* monoclinic In7GaAs4Bi4 [#6], +1% strain along the [010] axis, no transverse cell relaxation: r2SCAN E_strained − E_unstrained 0.726 meV atom⁻¹, uniaxial stress (tension positive) 0.737 GPa
* CaSeO3 [P21/c], +1.5% biaxial strain in the (010) plane, other dimensions held: MACE-MPA-0 (machine-learned potential) E_strained − E_unstrained 2.216 meV atom⁻¹, mean in-plane stress (negative in compression) 1.500 GPa
* rhombohedral ScSiSe3 [#148], under biaxial strain of +3% in the (0001) plane: PET-MAD-S 1.6+D3(BJ) (machine-learned potential) E_strained − E_unstrained 16.12 meV atom⁻¹, mean in-plane stress (negative in compression) 3.459 GPa
* triclinic Ag2CdZn3Ga2S8 [#1], uniaxial strain ∥ [010]: +1.5%: SevenNet-0 (machine-learned potential) E_strained − E_unstrained 0.882 meV atom⁻¹, uniaxial stress (tension positive) 0.867 GPa
* monoclinic Pb5SnS5Se [#6], uniaxial strain ∥ [100]: +2%: PBEsol E_strained − E_unstrained 1.709 meV atom⁻¹, uniaxial stress (tension positive) 1.112 GPa
* wolframite-type GaTaO4, under biaxial strain of +2% in the (001) plane: MACE-MPA-0+D3(BJ) (machine-learned potential) E_strained − E_unstrained 8.596 meV atom⁻¹, mean in-plane stress (negative in compression) 6.088 GPa
* cubic Ba6SnO8 [#225], (001) biaxial strain, ε_∥ = +3%, ε_⊥ = 0: rigid-ion Morse (force field) E_strained − E_unstrained 15.34 meV atom⁻¹, mean in-plane stress (negative in compression) 3.604 GPa
* WMo5N3 [P3m1], +1% biaxial strain in the (0001) plane: PET-MAD-S 1.6 (machine-learned potential) E_strained − E_unstrained 3.113 meV atom⁻¹, mean in-plane stress (negative in compression) 4.185 GPa
* Ti2VTe4 [P-1], +0.8% biaxial strain in the (001) plane: CHGNet 0.3.0 (machine-learned potential) E_strained − E_unstrained 0.316 meV atom⁻¹, mean in-plane stress (negative in compression) 0.275 GPa
* orthorhombic Bi2Se3 [#62], under biaxial strain of +1.5% in the (001) plane: PBEsol E_strained − E_unstrained 2.111 meV atom⁻¹, mean in-plane stress (negative in compression) 0.829 GPa
* D019 Ti3Sn, uniaxial strain ∥ [0001]: +0.75%: PET-MAD-S 1.6 (machine-learned potential) E_strained − E_unstrained 0.487 meV atom⁻¹, uniaxial stress (tension positive) 1.187 GPa
* orthorhombic NdNi4Cu [#65], under biaxial strain of -0.75% in the (001) plane: PET-OMat-S (machine-learned potential) E_strained − E_unstrained 1.191 meV atom⁻¹, mean in-plane stress (negative in compression) -1.822 GPa
* L12 Mn3Ge [Pm-3m], +1.6% biaxial strain in the (111) plane, other dimensions held: PET-OMat-S (machine-learned potential) E_strained − E_unstrained 8.405 meV atom⁻¹, mean in-plane stress (negative in compression) 6.853 GPa
* tetragonal Cu5SnSi [#123], -3% strain along the [110] axis, no transverse cell relaxation: PET-OMat-S (machine-learned potential) E_strained − E_unstrained 6.189 meV atom⁻¹, uniaxial stress (tension positive) -4.905 GPa
* trigonal CdZnSe2 [#156], under biaxial strain of -1.2% in the (0001) plane: Stillinger-Weber (force field) E_strained − E_unstrained 2.971 meV atom⁻¹, mean in-plane stress (negative in compression) -1.596 GPa
* tetragonal Lu3PdNi2 [#123], under biaxial strain of +1% in the (100) plane: MACE-MPA-0 (machine-learned potential) E_strained − E_unstrained 1.938 meV atom⁻¹, mean in-plane stress (negative in compression) 1.637 GPa
* rhombohedral Ti2NbCo6Ni3 [#160], under biaxial strain of -0.5% in the (11-20) plane: PET-OMat-S (machine-learned potential) E_strained − E_unstrained 0.666 meV atom⁻¹, mean in-plane stress (negative in compression) -1.819 GPa
* monoclinic RbLi3S2 [#12], under biaxial strain of +0.75% in the (100) plane: PET-MAD-S 1.6 (machine-learned potential) E_strained − E_unstrained 0.327 meV atom⁻¹, mean in-plane stress (negative in compression) 0.349 GPa
* WMo3N4 [C2/m], +2% uniaxial strain along [001], other dimensions held: SevenNet-0 (machine-learned potential) E_strained − E_unstrained 5.673 meV atom⁻¹, uniaxial stress (tension positive) 8.900 GPa
* In3AlNAs3 [P3m1], +2.4% biaxial strain in the (0001) plane, other dimensions held: r2SCAN E_strained − E_unstrained 13.17 meV atom⁻¹, mean in-plane stress (negative in compression) 3.518 GPa
* cubic Y2Si2O7 [#227], uniaxial strain ∥ [110]: -1%: PET-MAD-S 1.6 (machine-learned potential) E_strained − E_unstrained 1.136 meV atom⁻¹, uniaxial stress (tension positive) -3.675 GPa
* trigonal GeSi2 [#164], under biaxial strain of +2.4% in the (0001) plane: GFN1-xTB (tight binding) E_strained − E_unstrained 13.05 meV atom⁻¹, mean in-plane stress (negative in compression) 3.653 GPa
* cubic HfSiO4 [#216], uniaxial strain ∥ [110]: -1.2%: SCAN+rVV10 E_strained − E_unstrained 0.846 meV atom⁻¹, uniaxial stress (tension positive) -0.810 GPa
* orthorhombic Y2CuGe6 [#38], uniaxial strain ∥ [010]: -2%: PET-OMat-S (machine-learned potential) E_strained − E_unstrained 2.588 meV atom⁻¹, uniaxial stress (tension positive) -2.052 GPa
* LiNbO3-type ZnSnO3 [#161], uniaxial strain ∥ [1-100]: +2.4%: rigid-ion Morse (force field) E_strained − E_unstrained 4.735 meV atom⁻¹, uniaxial stress (tension positive) 5.669 GPa
* BaCu2O2 [I41/amd], +2% uniaxial strain along [001]: PBEsol E_strained − E_unstrained 1.906 meV atom⁻¹, uniaxial stress (tension positive) 1.979 GPa
* C16H4Cl4N4 [P-1], +1% biaxial strain in the (010) plane, other dimensions held: rVV10 E_strained − E_unstrained 0.266 meV atom⁻¹, mean in-plane stress (negative in compression) 0.330 GPa
* CdHg4Se5 [I-4], -3% biaxial strain in the (001) plane: PET-MAD-S 1.6+D3(BJ) (machine-learned potential) E_strained − E_unstrained 4.940 meV atom⁻¹, mean in-plane stress (negative in compression) -0.977 GPa
* orthorhombic Al2TiO5 [#58], (010) biaxial strain, ε_∥ = +3%, ε_⊥ = 0: PBEsol (remark: doubtful: two programs disagree under PBEsol) E_strained − E_unstrained 20.82 meV atom⁻¹
* orthorhombic InAl7N2P6 [#25], uniaxial strain ∥ [010]: +2.4%: PBEsol E_strained − E_unstrained 4.043 meV atom⁻¹, uniaxial stress (tension positive) 2.994 GPa
* CuSiP2 [I-42d], -3.6% uniaxial strain along [100], other dimensions held: r2SCAN (remark: doubtful) E_strained − E_unstrained 7.789 meV atom⁻¹
* C7H7ClO4 [P-1], +4.5% biaxial strain in the (010) plane: rVV10 E_strained − E_unstrained 2.161 meV atom⁻¹, mean in-plane stress (negative in compression) 0.667 GPa